tetragonal Rb2AgNbO4 (I-42m) by SevenNet-l3i5+D3(BJ) (machine-learned potential) => E_f -1.73 eV atom⁻¹